compound, space group, case, theory, result
Al2 Cu1 Mg1(001) surface, #63, 7.0 Å thick layer, BLYP, E_vac − EF 3.37 eV
Pb5Se4Te, C2/m, "(100) surface, 12.6 Å film", DFT-PBEsol, electron affinity (EA) 3.97 eV
nickel germanide(010) surface, #59, 8.4 Å thick layer, DFT-PBE, surface energy γ 1.09 J m⁻²
WC-type niobium nitride, #187, "(0001) biaxial strain, ε∥ = -0.5%", DFT-PBE, electronic DOS in a window of about ±0.4 eV centered on the Fermi energy 0.123 states/eV per atom